* Si/Ti-terminated TiSi(210) with one Ti atom, 3.1 Å below the surface, replaced by Si, setting with a > c > b, off-site relaxation of Si: rev-vdW-DF2 (remark: a host atom moved far off its site) h_Si above the clean-surface top atomic plane -1.67 Å, distance of Si from the ideal lattice position 1.72 Å, distance from the Si atom to its nearest Si neighbor 2.34 Å, shortest Si–Ti distance 2.51 Å, Bader charge on Si -0.63 e, maximum relaxation distance of any host atom 1.38 Å
* silicon, gold–aluminum complex (AuSi–AlSi), most stable geometry for each charge state: HSE06 change in charged-state formation energy at EF = VBM, q = +1, hydrostatic ΔV/V = -1.5% 72 meV, change in charged-state formation energy at EF = VBM, q = +1, hydrostatic ΔV/V = +1.5% -73 meV, change in defect formation energy at -2% biaxial strain in the (001) plane, most favorable orientation, charge state +1, Fermi level at the VBM 79 meV, change in defect formation energy at +2% biaxial strain in the (001) plane, most favorable orientation, charge state +1, Fermi level at the VBM -56 meV, formation energy at -1% strain under [110] uniaxial stress relative to the unstrained crystal, charge state +1, energetically most favourable orientation, Fermi level at the valence band maximum 58 meV, formation energy at +1% strain under [110] uniaxial stress relative to the unstrained crystal, charge state +1, energetically most favourable orientation, Fermi level at the valence band maximum -63 meV
* one HF molecule on free-standing monolayer h-BN with a 13-atom hole (the three rings about one B) whose 9 rim atoms each carry one H: r2SCAN+rVV10 (remark: r2SCAN+rVV10 missed its lab check on the few such cases measured; only a gas that has settled in a well meets a barrier) potential energy at the permeation saddle point relative to infinite gas–sheet separation -0.18 eV
* RuTi [Pm-3m], Cr migration by the vacancy mechanism, on Ru's site, paired with a vacancy of Ru: optB86b-vdW on r2SCAN geometries (remark: the same calculation in r2SCAN missed its lab check; an upper bound) Ea for diffusion at constant cv 4.14 eV
* initially bare Al(110), then modified (added O: 8.9 per nm²), recoil ejection of O from the surface, kick along the outward normal to the O atom, which has 2 O-Al bonds to the surface and is outermost, 0.90 nm² cell at 0 K: RPBE on r2SCAN geometries (remark: the same calculation in r2SCAN missed its lab check on differences between elements' cohesive energies) unrelaxed binding energy of O (cost of removal as a neutral atom, all atoms fixed) 8.05 eV
* SiCl2SiCl3/HfSi(210) adsorption system (Si-terminated surface, crystal axes chosen so that b < c < a): RPBE//rev-vdW-DF2 (remark: the same calculation in rev-vdW-DF2 missed its lab check; some starts fell apart, so it may be short-lived) formation energy relative to HCl(g), SiH4(g) and H2(g) -4.24 eV
* baddeleyite-type hafnium oxide, scandium–lutetium complex (ScHf–LuHf), charge -1, spin 1/2, about C1 symmetry, nucleus: Hf with 7 O at 2.04 to 2.23 Å, 2.2 Å from the atom with the most spin: r2SCAN on HSE06 geometries (remark: this charge is never the stable one) integrated spin magnetization in the atom's Voronoi volume -0.012 electrons
* Na-substituted m-phase ZrO2 (P21/c) with a Na cation fraction of 6.25% and a compensating O-vacancy fraction of 4.69%, zero external stress, random alloy modelled by one Zr30Na2O61 SQS: PBEsol (remark: not checked against measurements) shortest axis of the pseudocubic unit cell 5.143 Å, intermediate axis length of the pseudocubic unit cell 5.202 Å, longest pseudocubic lattice parameter 5.316 Å
* vacuum-separated ZrO2 (001) slab containing 6 cation planes and constructed from the non-centrosymmetric orthorhombic structure (space group Pca2_1), polar axis [001], (1×2) surface cell of 53 Å² with 2 × (OH⁻ adsorbed on the P+ surface, H⁺ on the P− surface) and 2 In_Zr + 1 V_O, dopants at the slab center: PBEsol on r2SCAN+rVV10 geometries (remark: not checked against measurements; includes a rearrangement of a face) energy of solution per In ion, bixbyite In2O3 taken up, monoclinic ZrO2 given off 0.202 eV per In
* Ta4N5 [I4/m], Ni on Ta's site: r²SCAN (remark: not checked against measurements) dissolution energy of Ni with elemental bulk Ni and Ta as reference states 3.01 eV
* β-Ga2O3 [C2/m], Li on Ga's site, charge +1, spin 3/2, on the Ga site with 4 O at a mean 1.84 Å, about Cs symmetry, nucleus: Ga with 6 O at 1.93 to 2.06 Å, 4.39 Å from the atom with the most spin, mean of 2 alike: DD-PBE0 on HSE06 geometries (remark: the ground state is unsure) integrated spin magnetization in the atom's Voronoi volume -0.006 electrons
* amorphous In-Zn oxide (In:Zn = 5:1), In atom (bonded to 5 O; 3.78 Å from the defect) at an O vacancy (charge 0; the missing O was bonded to 3 In; nearest metals In at 1.6 Å, In at 1.9 Å, In at 2.1 Å, In at 3.6 Å and In at 3.6 Å): r²SCAN (remark: not checked against measurements; a learned potential made the glass; with the core hole its sign may differ) In 1s binding energy shift in the initial-state approximation, relative to the In mean in the pristine film -0.01 eV, In 1s binding energy shift without final-state effects, relative to the same atom in the absence of the defect 0.02 eV